Ag2AuIn in F-43m, 197Au Mössbauer spectrum
functional: r2SCAN meta-GGA
quadrupole splitting (QS) at the Au site: 0.00 mm/s

AuCuSb in F-43m, 197Au Mössbauer spectrum
functional: r2SCAN meta-GGA
quadrupole splitting (QS) at the Au site: 0.00 mm/s

B2 AuLi, 197Au Mössbauer spectrum
functional: r2SCAN meta-GGA
quadrupole splitting (QS) at the Au site: 0.00 mm/s

Zn6AuPtBa2 in Fm-3m, 197Au Mössbauer spectrum
functional: r2SCAN meta-GGA
quadrupole splitting (QS) at the Au site: 0.00 mm/s

AuCuHfMg in F-43m, 197Au Mössbauer spectrum
functional: r2SCAN meta-GGA
quadrupole splitting (QS) at the Au site: 0.00 mm/s

AuPt4Y in F-43m, 197Au Mössbauer spectrum
functional: r2SCAN meta-GGA
quadrupole splitting (QS) at the Au site: 0.00 mm/s

HoAuPb in F-43m, 197Au Mössbauer spectrum
functional: r2SCAN meta-GGA
quadrupole splitting (QS) at the Au site: 0.00 mm/s

ZnAuYCa in F-43m, 197Au Mössbauer spectrum
functional: r2SCAN meta-GGA
quadrupole splitting (QS) at the Au site: 0.00 mm/s